Computed values

Q: What does r2SCAN+rVV10 give for triclinic Rb$_4$SnSiTe$_6$ (#1)?
A: The heat of formation is -0.81 eV per atom.

Task: estimate the r2SCAN meta-GGA result for Ca2ZnGa (Amm2).
Answer: heat of formation -0.39 eV per atom